First-principles data

Rb2TeO3 (space group P-3) | r²SCAN with spin–orbit coupling | SOC-induced valence-band spin splitting 0.00 meV | linear-in-k valence-band spin-splitting parameter 0.00 eV Å | conduction-band spin splitting 0.00 meV | spin-splitting parameter α of the conduction band 0.00 eV Å
Co₂Mg₅La₄ (space group P2/m, No. 10) | r²SCAN | average partial charge on lanthanum by Bader partitioning 0.88 e | average partial charge on magnesium by Bader partitioning 0.01 e | average partial charge on cobalt by Bader partitioning -1.79 e
Y3Ni4B4N3 (space group I4/mmm) | r²SCAN | N 2p PDOS per atom integrated over occupied states 4.1 | N 2p-band center vs. EF (occupied states) -5.38 eV
GaAuMn₂ (space group P4/mmm, No. 123) | r²SCAN | free-carrier plasma frequency 3.71 eV | Fermi-surface rms average of vF 4.73 ×10⁵ m/s | electrical resistivity times electron MFP 18.2 ×10⁻¹⁶ Ω m² | plasma frequency along the direction where it is lowest 3.57 eV | plasma frequency along the direction where it is highest 3.97 eV | resistivity–mean free path product along the best axis 14.9 ×10⁻¹⁶ Ω m²
ZnB₂H₈ (space group I4₁22, No. 98) | r²SCAN | electric field gradient Vzz at Zn 1.54 ×10²¹ V/m² | EFG asymmetry parameter η at the Zn site 0.75 | Zn quadrupolar coupling magnitude 4.53 MHz | highest Zn NQR frequency 1.25 MHz | electric field gradient Vzz at B 0.96 ×10²¹ V/m² | EFG asymmetry parameter η at the B site 0.42
IrAgLiF₆ (space group C2/c, No. 15) | r²SCAN | energy separation between the spin-up and spin-down valence band maxima 0.19 eV | absolute difference between majority- and minority-spin CBM energies 2.46 eV
Zn3SnSb3 (space group R-3) | r²SCAN+rVV10 | worst-axis ρ0λ 49.8 ×10⁻¹⁶ Ω m²
Y3ZnN (space group Cmcm) | r²SCAN | volume per atom 21.4 Å³ per atom